Computed values

[HSE] WIrCo2, film, in (010) orientation,, t_film ≈ 9 Å, surface ∥ parent {10-10}_hex, Ni replacing the outermost Ir: magnetic moment = 0.74 μB/atom
[HSE] CoNi2, (001) film, about 10 Å thick: magnetic moment = 1.20 μB/atom